At the HSE06+D3 level, C$_4$H$_{12}$Ag$_2$N$_4$O$_8$Pt in P2$_1$/c, No. 14 (under 1 GPa) shows a lattice constant a of 3.535 Å, a unit-cell parameter b of 8.977 Å, a cell parameter along the c axis of 19.98 Å, a ρ of 3.491 g/cm3, a mean distance to the closest neighbouring atom of 1.207 Å and a min. H–1NN distance of 1.010 Å.